DFT results

Calculations on a Zn atom (bonded to 3 O; to 4 O without the defect; 1.56 Å from the defect) at an O vacancy (charge 0; the missing O was bonded to 3 In and 1 Zn; nearest metals Zn at 1.6 Å, In at 1.6 Å, In at 2.3 Å, In at 2.5 Å and Ga at 3.6 Å) in amorphous InGaZnO₄ with HSE06 on r2SCAN geometries (remark: such values missed their lab check; a learned potential made the glass) yield a quadrupole coupling C_Q of ⁶⁷Zn of -17.8 MHz. With HSE06, we obtain for La-substituted Hf site in an a-HfO₂ stack with TiN(001) electrodes on both sides and 5.2 more O per square nanometre (mixed N/O site (1 N, 7 O), 2.9 Å from the electrode's outermost plane at interface 1, 8.6×10¹³ cm⁻²) (remark: one site in one model; includes a wider rearrangement of the stack; a hybrid's energy for a metal is a doubtful reference; not checked against measurements) a formation energy at the electrode's Fermi level (against double hcp La and hcp Hf) of -0.01 eV. Calculations on a surface Mo atom (bonded to 10 Mo, and to C of the adsorbate; level with the adsorbate-free surface's top heavy atom) beside intact adsorbed Ta(NMe2)5 on clean Mo(110) (0.89 nm⁻² coverage) with r2SCAN on r2SCAN+rVV10 geometries (remark: partly dissociated, with a bond stretched by over 18%; at best metastable, as a reacted form is lower) yield a Bader charge of Mo (ground state) of 0.05 e and a Bader charge of Mo (with the core hole, counting its charge) of -0.38 e. With LC-ωPBE-D3(BJ)/SMD//B3LYP-D4, we obtain for aqueous Si-O scission with H₂SO₄ as the etching species (Si(OH)F₂-OSiH₃ cluster for SiO₂) (3 additional explicit water molecules, 1 M preassociated etchant, associative pathway) (remark: this method missed its lab check; in ωB97M-V/SMD it lies below a neighboring minimum, so is no barrier from that side) a Gibbs energy of the second transition state relative to the separated reactants (H transfer, 25 °C) of 60.3 kJ/mol. Calculations on the reaction of [Zn(C₂H₇NO)(H₂O)₄]²⁺ with C₂H₇NO in water to give [Zn(C₂H₇NO)₂(H₂O)₂]²⁺ and 2 H₂O (ligand, in any protonation state: ethanolamine) with ωB97M-V/C-PCM//B3LYP-D4 with no outer waters (remark: the same calculation in ωB97M-V/SMD missed its lab check) yield a log10 of the binding constant at 25 °C of 6.9. Calculations on bulk ZnO (P63mc) in which sulfur occupies 6.25% of the oxygen positions (impurity density 2.6×10²¹ cm⁻³) (periodic dopants in charge state q = 0, undoped lattice parameters from r2SCAN, w/o SOC) with LAK on r2SCAN geometries (remark: not checked against measurements) yield a band velocity relative to the undoped band's (corrected for the array's band folding, conduction band, at the level that one electron per dopant would reach) of 1.02, a spectral weight kept by the unfolded band (conduction band, at the level that one electron per dopant would reach) of 92 %, a share of the band on S (conduction band, at the level that one electron per dopant would reach) of 2.6 % and a share of the band on the replaced atom before doping (conduction band, at the level that one electron per dopant would reach) of 3.5 %. Calculations on a Ruᵢ center in trigonal YOF with G0W0@r2SCAN + r2SCAN relaxation energies (remark: a lower state may be missing; less sure for a partly filled d or f shell; an unsure finite-size correction; the host's gap may be too narrow; not converged with the cell's size; not checked against measurements) yield a transition level above valence band (+3/+2) of 2.38 eV. With PBEsol ΔSCF on r2SCAN+rVV10 geometries, we obtain for an F atom (bonded to Si) of intact adsorbed SiF4 on amorphous HfO₂ with 6.7 OH groups/nm² (0.84 nm⁻² coverage) (remark: its lab check passed, but had no case like this; one small patch, and a learned potential made the glass) a core-level F 1s binding energy (from the vacuum level of the adsorbate-free surface, calibrated to one measured line) of 689.83 eV. With r2SCAN, we obtain for P42/nmc HfO₂ containing 6.25 cation% Y, compensating O vacancies on 1.56% and further uncompensated O vacancies on 3.12% of the O sites (fully relaxed, single Hf₃₀Y₂O₆₁ SQS) (remark: the same calculation in r2SCAN+rVV10 missed its lab check; the tetragonal cell is distorted, and is tetragonal only on average; the cell is held, and may deform if free; functionals disagree widely) a mean static permittivity (at fixed strain) of 75.5, a lowest principal static permittivity (at fixed strain) of 20.4, a middle principal static permittivity (at fixed strain) of 46.3 and a highest principal static permittivity (at fixed strain) of 159.6. With harmonic transition-state theory on RPBE//rev-vdW-DF2, we obtain for the reaction Ti(CH2)* → Ti* + CH2* on Si-terminated C49-TiSi2(021) (axes a < c < b) (remark: the saddle has no imaginary mode on a rigid slab; an earlier saddle may be higher) a log10 of the forward rate constant in s⁻¹ (200 °C) of 10.1, a log10 of the forward rate constant in s⁻¹ (300 °C) of 10.6, a log10 of the forward rate constant in s⁻¹ (400 °C) of 10.9 and a log10 of the backward rate constant in s⁻¹ (300 °C, per site at unit coverages) of 9.6. With r2SCAN-D4//ωB97X-D3(BJ), we obtain for the dissociation of gaseous TaO(OH)₃ into TaO(OH)₂ and OH (remark: not checked against measurements) a bond dissociation energy at 0 K of 5.44 eV. With ωB97M-V//ωB97X-D3(BJ), we obtain for gaseous CH3OCHCH2OCH3 (remark: not checked against measurements) an adiabatic ionization energy of 6.31 eV.